SiH4 adsorbed on Si-terminated NbSi2(10-12) precovered with 13.7 Si per nm², 1.53 nm² cell; RPBE//rev-vdW-DF2 (remark: the same calculation in rev-vdW-DF2 missed its lab check on clean surfaces; an adsorbed state may be short-lived; the layer has a lower arrangement that the search missed; it binds differently on the clean surface); weakening of adsorption relative to the clean surface (positive if weaker) 0.36 eV
CH3-precovered Mo(110) (7.1 CH3 per nm²) with adsorbed MoF5, cell cross-section 1.12 nm^2; rev-vdW-DF2 (remark: this method missed its lab check on clean surfaces; the layer rearranges into a higher form than its reference, and a lower one may exist; an adsorbed state may be short-lived; it may split as it lands); weakening of adsorption relative to the clean surface (positive if weaker) 1.39 eV